DFT results

When K2CdP2O7 (C2/c) is calculated with r2SCAN shifted to the HSE06 gap, the refractive index at 589 nm (at 7° from c) is 1.62, the refractive index at 589 nm (nearly perpendicular to the bc plane) is 1.63 and the refractive index at 589 nm (along b) is 1.64.

When Sc2GeO5 (#15) is calculated with r2SCAN shifted to the HSE06 gap, the refractive index at 589 nm (at 19° from c) is 1.86, the refractive index at 589 nm (at 15° from a) is 1.88 and the refractive index at 589 nm (along b) is 1.88.

We ran r2SCAN+rVV10 shifted to the HSE06 gap on K3HoBi2Se6 (#12) and found that its refractive index at 589 nm (perpendicular to the ab plane) is 2.76, its refractive index at 589 nm (along a) is 3.18 and its refractive index at 589 nm (along b) is 3.18.

When Ni3GeS4 (#5) is calculated with r2SCAN shifted to the HSE06 gap, the refractive index at 589 nm (along b) is 2.46, the refractive index at 589 nm (at 5° from a) is 1.94 and the refractive index at 589 nm (nearly perpendicular to the ab plane) is 3.28.

We ran r2SCAN+rVV10 shifted to the HSE06 gap on C2H7N3O3 (#33) and found that its refractive index at 589 nm (along a) is 1.79, its refractive index at 589 nm (along b) is 1.54 and its refractive index at 589 nm (along c) is 2.06.

We ran r2SCAN shifted to the HSE06 gap on CaHg2CdF8 (#119) and found that its refractive index at 589 nm (across c) is 1.67 and its refractive index at 589 nm (along c) is 1.66.

When Al3AsSe3 (#8) is calculated with r2SCAN+rVV10 shifted to the HSE06 gap, the refractive index at 589 nm (along b) is 2.61, the refractive index at 589 nm (at 23° from c) is 2.63 and the refractive index at 589 nm (at 32° from a) is 2.64.

When Al5C3N (#194) is calculated with r2SCAN shifted to the HSE06 gap, the refractive index at 589 nm (across c) is 2.53 and the refractive index at 589 nm (along c) is 2.70.

We ran r2SCAN+U shifted to the HSE06 gap on AgCrMo2O8 (#164) and found that its refractive index at 589 nm (across c) is 2.13 and its refractive index at 589 nm (along c) is 2.12.

We ran r2SCAN+U shifted to the HSE06 gap on Li2AlVO4 (#2) and found that its refractive index at 589 nm (nearly perpendicular to the bc plane) is 1.80, its refractive index at 589 nm (at 28° from b) is 1.92 and its refractive index at 589 nm (at 16° from c) is 2.10.

We ran r2SCAN shifted to the HSE06 gap on CaLa2Cu2O6 (#139) and found that its refractive index at 589 nm (across c) is 2.59 and its refractive index at 589 nm (along c) is 2.11.

When Rb3SrCd2Cl9 (#164) is calculated with r2SCAN+rVV10 shifted to the HSE06 gap, the refractive index at 589 nm (across c) is 1.70 and the refractive index at 589 nm (along c) is 1.71.